DFT results

We ran r2SCAN+rVV10 on a surface Ta atom (bonded to 5 N, and to S of the adsorbate; 0.5 Å below the adsorbate-free surface's top heavy atom) beside reacted SOCl2 (split into OS (on Ta) and 2 × Cl (on Ta)) on TaN(100) (cubic, clean, distorted) (coverage 0.65 per nm²) (remark: the thin slab distorts; the surface is metastable, as it has a lower form; other products may be lower) and found that its shortest Ta–N bond is 2.21 Å, its maximum bond distance r_max(Ta–N) is 2.33 Å and its Ta–S bond length to the adsorbate is 2.44 Å.